Simulation summary

According to r²SCAN+rVV10, hydroxylated MgO(111) with 13.1 bridging OH/nm², plus 6.6 adsorbed HCl/nm² (surface area of 0.92 nm² per cell) (remark: a rebuilt layer, which a real surface needn't reach; from a provisional projection) has a mean Cl-Mg ICOHP (added Cl bonded to 1 Mg) of -1.86 eV and a mean Cl-Mg bond order ICOBI (added Cl bonded to 1 Mg) of 0.25.